r²SCAN + one-dimensional multiphonon theory with HSE06 coupling gives Ti_La in hexagonal lanthanum(III) oxide (P-3m1, no. 164) (net spin 0 μB at charge +1 and 1 μB at charge 0) (remark: from an extrapolated curve; such values missed their lab check badly, and real capture can be far faster) a direct multiphonon electron capture cross-section at 300 K, charge state +1 of 2.7e-15 cm².
DD-r²SCAN + one-dimensional multiphonon theory with HSE06 coupling predicts that the Bi_Ge-S_Ge complex in diamond-cubic germanium (net spin 0 μB at charge +1 and 1 μB at charge 0) (remark: it has rearranged away from the named sites; one charge is never the lowest (negative U); the carrier changes its orbital on the way; from an extrapolated curve; such values missed their lab check badly, and real capture can be far faster) has a direct nonradiative multiphonon hole capture cross section at T = 300 K, initial charge state 0 of 2.3e-15 cm².
HISS + one-dimensional multiphonon theory with HSE06 coupling predicts that the C_i-C_i complex in 4H-carborundum (net spin 0 μB at charge +2 and 1 μB at charge +1) (remark: such values missed their lab check badly, and real capture can be far faster) has a direct nonradiative multiphonon hole capture cross section at T = 300 K, initial charge state +1 of 1.7e-18 cm².
r²SCAN + one-dimensional multiphonon theory with HSE06 coupling gives O_i in orthorhombic hafnium dioxide (Pca21, no. 29) (net spin 0 μB at charge +2 and 1 μB at charge +1, in a metastable form at charge +1) (remark: a lower electronic state was found; one charge is never the lowest (negative U); the carrier changes its orbital on the way; such values missed their lab check badly, and real capture can be far faster) a direct nonradiative multiphonon hole capture cross section at T = 300 K, initial charge state +1 of 5.3e-18 cm².
DD-r²SCAN + one-dimensional multiphonon theory with HSE06 coupling gives the As_Si-Sb_Si complex in c-elemental silicon (net spin 1 μB at charge +1 and 0 μB at charge 0) (remark: it has rearranged away from the named sites; the pair isn't bound at some charges; one vibration describes it poorly; from an extrapolated curve; such values missed their lab check badly, and real capture can be far faster) a direct nonradiative multiphonon hole capture cross section at T = 300 K, initial charge state 0 of 5.5e-15 cm².
r²SCAN + one-dimensional multiphonon theory with HSE06 coupling gives the Li_Ga-Mg_Ga complex in wurtzite gallium(III) nitride (P63mc, no. 186) (net spin 1 μB at charge 0 and 2 μB at charge -1, in a metastable form at charge -1) (remark: the spin is unsure; from an extrapolated curve; other routes probably dominate; such values missed their lab check badly, and real capture can be far faster) a direct nonradiative multiphonon hole capture cross section at T = 300 K, initial charge state -1 of 7.7e-19 cm².
DD-r²SCAN + one-dimensional multiphonon theory with HSE06 coupling gives the Se_As-V_As complex in ZB gallium(III) arsenide (net spin 1 μB at charge +1 and 0 μB at charge 0) (remark: one charge is never the lowest (negative U); one vibration describes it poorly; from an extrapolated curve; such values missed their lab check badly, and real capture can be far faster) a direct nonradiative multiphonon hole capture cross section at T = 300 K, initial charge state 0 of 7.9e-15 cm².
HSE06 + one-dimensional multiphonon theory predicts that P on Si's site next to P on Si's site in β-Si3N4 (P63/m) (net spin 1 μB at charge +1 and 0 μB at charge 0, in a metastable form at charge 0) (remark: one charge is never the lowest (negative U); other routes probably dominate; depends on where the coupling is taken; such values missed their lab check badly, and real capture can be far faster) has a direct multiphonon electron capture cross-section at 300 K, charge state +1 of 3.5e-16 cm², a direct multiphonon electron capture cross-section at 150 K, charge state +1 of 3.3e-16 cm², a direct multiphonon electron capture cross-section at 450 K, charge state +1 of 5.5e-16 cm², an electron trapping coefficient at 300 K via direct multiphonon emission, trap charge state +1 prior to capture of 4.8e-09 cm³/s and an activation energy of the electron capture cross-section near 300 K, charge state +1 of 0.02 eV.
HSE06 + one-dimensional multiphonon theory gives Mn_Sn in rutile stannic oxide (P42/mnm, no. 136) (net spin 4 μB at charge +1 and 3 μB at charge 0) (remark: the carrier changes its orbital on the way; from an extrapolated curve; such values missed their lab check badly, and real capture can be far faster) a direct nonradiative multiphonon hole capture cross section at T = 300 K, initial charge state 0 of 1.2e-15 cm², a direct nonradiative multiphonon hole capture cross section at T = 150 K, initial charge state 0 of 2.5e-16 cm², a direct nonradiative multiphonon hole capture cross section at T = 450 K, initial charge state 0 of 2.5e-15 cm², a direct multiphonon hole capture coefficient at 300 K for the defect in charge state 0 of 1.2e-08 cm³/s and an apparent activation energy Eσ for hole capture at charge 0, from the cross-section near 300 K of 0.06 eV.
DD-r²SCAN + one-dimensional multiphonon theory with HSE06 coupling predicts that Se_O in monoclinic gallia (on the O site with 4 Ga neighbours at a mean 2.01 Å, net spin 0 μB at charge +6 and 1 μB at charge +5) (remark: it has rearranged away from the named sites; one charge is never the lowest (negative U); an unsure charge correction; from an extrapolated curve; other routes probably dominate; such values missed their lab check badly, and real capture can be far faster) has a direct multiphonon electron capture cross-section at 300 K, charge state +6 of 9.7e-18 cm².
HISS + one-dimensional multiphonon theory with HSE06 coupling predicts that Mo_i in corundum (aluminium oxide) (net spin 1 μB at charge +1 and 0 μB at charge 0) (remark: other routes probably dominate; depends on where the coupling is taken; such values missed their lab check badly, and real capture can be far faster) has a direct multiphonon electron capture cross-section at 300 K, charge state +1 of 7.7e-19 cm².
DD-r²SCAN + one-dimensional multiphonon theory with HSE06 coupling gives the Si_Hf-V_O complex in hafnium zirconate (Pc, no. 7) (on the O site with 2 Hf + 2 Zr neighbours at a mean 2.19 Å, net spin 1 μB at charge +1 and 0 μB at charge 0, in a metastable form at charge 0) (remark: one charge is never the lowest (negative U); other routes probably dominate; such values missed their lab check badly, and real capture can be far faster) a direct multiphonon electron capture cross-section at 300 K, charge state +1 of 1.7e-16 cm².